According to HSEsol, InBaLiP2 [I-4m2] has a total magnetic moment per atom of 0.00 μ_B/atom.